| formula | space group | system | theory | remark | result |
|---|---|---|---|---|---|
| P42/nmc tetragonal ZrO2 containing 3.12% lanthanum and 3.12% vanadium on the metal sites | - | zero pressure, one Zr30LaVO64 SQS | r2SCAN+rVV10 | not checked against measurements | ε∞ (mean) 5.13 |
| third transition state in the aqueous cleavage of the Si-C bond of Si(OH)2F-CH3 (a cluster model of a low-k organosilicate) by NH2O⁻ | - | 3 further explicit waters, etchant at 1 mol/L, associative path; at this point: Si-C breaks and H transfer | B3LYP-D4/C-PCM | - | internuclear distance of the scissile Si–C bond to the leaving group 2.362 angstrom; imaginary frequency magnitude 1118 1/cm |
| α-Al2O3 | R-3c | Ca on Al's site next to Cl on O's site, charge +1, spin 1/2, about C1 symmetry, nucleus: Ca with 7 O at 2.09 to 2.86 Å and 1 Cl at 2.51 Å, part of the defect, 4.0 Å from the atom with the most spin | r2SCAN on HSE06 geometries | the isotropic part lacks core polarization | isotropic ⁴³Ca hyperfine coupling a -11.4 MHz; anisotropic ⁴³Ca hyperfine constant b (A∥ = a + 2b) -4.01 MHz |
| zinc-blende gallium arsenide | F-43m | Ir replacing Ga, charge +1, spin 1/2, about C3v symmetry, nucleus: Ga with 4 As at 2.44 to 2.48 Å, 4.08 Å from the atom with the most spin, mean of 3 alike | DD-PBE0 on HSE06 geometries | sensitive to the k-mesh; rough, as it's sensitive to the k-mesh; the isotropic part lacks core polarization | ⁶⁹Ga isotropic hyperfine coupling 144 MHz; anisotropic part (A∥ − a_iso)/2 of the ⁶⁹Ga hyperfine interaction 8.49 MHz |